Computed values

r2SCAN+rVV10 run on clean Si(001)-2x1, reaction PH3(g) → PH2* + H* (dissociative adsorption) at the two atoms of one dimer (bare Si and bare Si), cell cross-section 2.36 nm² parallel to the surface finished: TS distance between the P and Si atoms that become bonded = 2.28 angstrom, TS distance between the H and Si atoms that become bonded = 2.04 angstrom, TS bond length of the P–H bond that is cleaved = 1.58 angstrom, lower bound on the imaginary frequency of the transition state = 920 cm^-1
r2SCAN+rVV10 run on clean Si(001)-2x1, reaction PH3(g) → PH2* + H* (dissociative adsorption; PH2 goes to the Si atom and H to the C atom) at the two atoms of one dimer (bare Si and bare C), cell cross-section 2.36 nm² parallel to the surface finished: TS distance between the P and Si atoms that become bonded = 2.29 angstrom, TS distance between the H and C atoms that become bonded = 1.81 angstrom, TS bond length of the P–H bond that is cleaved = 1.52 angstrom, lower bound on the imaginary frequency of the transition state = 1088 cm^-1
r2SCAN+rVV10 run on clean Si(001)-2×1, reaction PH3(g) → PH2* + H* (dissociative adsorption; PH2 goes to the Si atom and H to the Sb atom) at the two atoms of one dimer (bare Si and bare Sb), 2.36 nm² cell finished: TS distance between the P and Si atoms that become bonded = 2.28 angstrom, TS distance between the H and Sb atoms that become bonded = 1.95 angstrom, TS bond length of the P–H bond that is cleaved = 1.82 angstrom, lower bound on the imaginary frequency of the transition state = 794 cm^-1
r2SCAN+rVV10 run on clean Si(001)-2x1, reaction PH3(g) → PH2* + H* (dissociative adsorption; PH2 goes to the Si atom and H to the As atom) at the two atoms of one dimer (bare Si and bare As), cell cross-section 2.36 nm² parallel to the surface finished: TS distance between the P and Si atoms that become bonded = 2.28 angstrom, TS distance between the H and As atoms that become bonded = 1.92 angstrom, TS bond length of the P–H bond that is cleaved = 1.65 angstrom, lower bound on the imaginary frequency of the transition state = 900 cm^-1